Computed values

Ti2CrIr (P4/mmm), Ag-on-Ir substitution, site fraction 1/8 by vdW-DF2 (remark: doubtful: the result may owe much to the strain of another method's geometry) -> density of states within about 0.4 eV of the Fermi energy 0.978 states/eV per atom, spin polarisation in the vicinity of the Fermi level -10.73 %, total magnetic moment per cell 1.833 μB, maximum atom-resolved spin moment 0.317 μB